First-principles data

Formula  Space group  Case  Theory  Remark  Result
indium manganese fluoride (InMnF3)  Ama2  (100) face, film thickness 6.1 Å  PBEsol+DMFT  not the ground state  largest long-lived d-shell local moment in the paramagnetic state 4.903 Bohr magnetons; max. instantaneous d moment 4.913 Bohr magnetons
Fe8CoRhPt2 intermetallic  C2/m  -  PBEsol+DMFT  -  largest long-lived d-shell local moment in the paramagnetic state 2.476 Bohr magnetons; max. instantaneous d moment 2.735 Bohr magnetons
full-Heusler GaCo2Fe  -  -  PBEsol+DMFT  -  largest long-lived d-shell local moment in the paramagnetic state 2.602 Bohr magnetons; max. instantaneous d moment 2.802 Bohr magnetons
Cr2Hf4CN5  P-3m1  -  PBEsol+DMFT  -  largest long-lived d-shell local moment in the paramagnetic state 2.722 Bohr magnetons; max. instantaneous d moment 3.010 Bohr magnetons
L12 Ni3Ge  Pm-3m  Bi_Ge defect, site fraction 1/8  PBEsol+DMFT  -  largest long-lived d-shell local moment in the paramagnetic state 0.079 Bohr magnetons; max. instantaneous d moment 1.006 Bohr magnetons
Fe3Ni5 intermetallic  Cmmm  -  PBEsol+DMFT  -  largest long-lived d-shell local moment in the paramagnetic state 2.305 Bohr magnetons; max. instantaneous d moment 2.614 Bohr magnetons
orthorhombic copper germanate  -  Mg_Cu defect, x_Mg = 12.5%  PBEsol+DMFT  not the ground state  largest long-lived d-shell local moment in the paramagnetic state 0.880 Bohr magnetons; max. instantaneous d moment 0.948 Bohr magnetons
manganese dioxide  Fd-3m  neutral F_i defect, cell size N_atoms = 24  PBEsol+DMFT  not the ground state  largest long-lived d-shell local moment in the paramagnetic state 2.953 Bohr magnetons; max. instantaneous d moment 3.152 Bohr magnetons
silver chromium tantalum sulfide (Ag2Cr3TaS8)  R-3m  neutral Ag_S defect (next to 1 Ag and 3 Cr), cell size N_atoms = 28  PBEsol+DMFT  -  largest long-lived d-shell local moment in the paramagnetic state 3.129 Bohr magnetons; max. instantaneous d moment 3.370 Bohr magnetons
magnesium nickel phosphide (Mg3Ni4P4)  C2/m  -  PBEsol+DMFT  -  largest long-lived d-shell local moment in the paramagnetic state 0.058 Bohr magnetons; max. instantaneous d moment 0.963 Bohr magnetons
hafnium manganese arsenide (HfMn4As2)  P42/mnm  (001) face, film thickness 9.4 Å  PBEsol+DMFT  -  largest long-lived d-shell local moment in the paramagnetic state 2.835 Bohr magnetons; max. instantaneous d moment 3.177 Bohr magnetons
Ta2NbAsP2  Amm2  (010) surface, 10.0 Å film  PBEsol+DMFT  -  largest long-lived d-shell local moment in the paramagnetic state 0.042 Bohr magnetons; max. instantaneous d moment 1.712 Bohr magnetons; effective mass enhancement 1.020
Co5Ni2Ge4  P3m1  Ga substituting for Co (next to 7 Co, 6 Ge and 1 Ni), 1 in 15  PBEsol+DMFT  -  largest long-lived d-shell local moment in the paramagnetic state 0.873 Bohr magnetons; max. instantaneous d moment 1.595 Bohr magnetons
nickel bismuth fluoride (NiBi2F8)  C2/m  atomically thin sheet, layer count 2  PBEsol+DMFT  not the ground state  largest long-lived d-shell local moment in the paramagnetic state 1.943 Bohr magnetons; max. instantaneous d moment 1.958 Bohr magnetons
rhombohedral CuLaO3  -  Ca_La defect, site fraction 1/8  PBEsol+DMFT  -  largest long-lived d-shell local moment in the paramagnetic state 0.066 Bohr magnetons; max. instantaneous d moment 0.937 Bohr magnetons
MnAl4 intermetallic  -  film with its surfaces parallel to the (110) planes, thickness ≈ 9 Å, indexed as {210} in the underlying cubic cell, Tl substituted for the outermost Al  PBEsol+DMFT  -  largest long-lived d-shell local moment in the paramagnetic state 1.845 Bohr magnetons; max. instantaneous d moment 2.538 Bohr magnetons